Simulation summary

compound; symmetry; method; V/N [Å3/atom]
Am(BF4)3; P63/m; r2SCAN; 12.7